FeNiSi (Pnma) by r²SCAN -> shear modulus 68 GPa, Young's modulus 181 GPa
Co<sub>2</sub>Ga<sub>3</sub> (I4/mmm) by r²SCAN -> shear modulus 65 GPa, Young's modulus 167 GPa